Computed values

We ran DFT-r2SCAN on cubic Ni3Si in Pm-3m, #221 (remark: not checked against measurements; uses lower magnetic states in which it wasn't relaxed) and found that its E_f(Schottky) per formula unit, defects at infinite separation is 6.44 eV, its formation energy of a well-separated antisite pair is 1.99 eV, its formation energy of an Ni Frenkel pair (isolated vacancy and interstitial) is 5.07 eV and its formation energy of an Si Frenkel pair (isolated vacancy and interstitial) is 6.34 eV.
When an isolated As⁰–Zr⁰ atom pair (lowest-energy electronic solution found) is calculated with scalar-relativistic r2SCAN, the energy gap between the two lowest electronic configurations found at 0.35 Å is 0.05 eV, the energy gap between the two lowest electronic configurations found at 0.4 Å is 0.58 eV, the energy gap between the two lowest electronic configurations found at 0.45 Å is 0.09 eV, the energy gap between the two lowest electronic configurations found at 0.6 Å is 0.62 eV, the energy gap between the two lowest electronic configurations found at 0.9 Å is 0.97 eV and the energy gap between the two lowest electronic configurations found at 1 Å is 0.17 eV.